surface reaction Al(C2H5)3* + IrCl(CO)3* ⟶ Al(C2H5)3Cl* + Ir(CO)3* on the Al/Ir-terminated IrAl(110) slab
functional: optB88-vdW//rev-vdW-DF2
remark: this method puts whole depositions too far uphill; a bond is so stretched that an adsorbate may be little more than its pieces
ΔE_rxn (species adsorbed separately): -0.34 eV